compound; symmetry; functional; remark; result
Ti3Ta2NbW3Al3; Cmm2; DFT-PBEsol; -; formation energy -0.23 eV/atom
MgCdZnTe3; Imm2; DFT-PBEsol; -; bulk modulus 42 GPa
AlBAsSb; Pmm2; DFT-PBEsol; without LO-TO splitting; highest zone-center phonon 557 cm-1
TiSiCSn; R3m; AM05; -; volume 17.3 Å³/atom
Mn2Fe; C2/c; DFT-PBEsol; -; "lattice constant a 7.361 Å; lattice constant b 4.232 Å; lattice constant c 4.609 Å; density 9.053 g/cm³; mean distance to the nearest neighbour 2.365 Å; β of the conventional cell 122.1 °"
Ta2Nb3WC4; Pm; DFT-PBEsol; -; volume 12.4 Å³/atom
Rb2TeO2F4; I4/m; DFT-PBEsol; -; volume 19.4 Å³/atom
InGaTe5; I-4; DFT-r2SCAN; -; "density 5.666 g/cm³; mean distance to the nearest neighbour 2.742 Å; lattice constant a 8.192 Å; lattice constant c 7.185 Å; mean distance from Ga to its 4 nearest neighbours 2.666 Å; mean distance from In to its 4 nearest neighbours 2.821 Å"